Calculated properties

crystal & case & theory & remark & ⁶⁷Zn C_Q [MHz] & electric field gradient asymmetry parameter \\
\hline
amorphous InGaZnO4 & Zn atom (bonded to 4 O; 3.40 Å from the defect) at an O vacancy holding two H (charge +2; as one H on metal and a hydroxyl; the missing O was bonded to 3 In and 1 Zn; nearest metals In at 1.8 Å, Zn at 2.0 Å, In at 2.4 Å, In at 2.6 Å and Ga at 3.5 Å) & r2SCAN meta-GGA & such values missed their lab check; a learned potential made the glass; includes a lasting rearrangement of the glass & 19.7 & 0.75 \\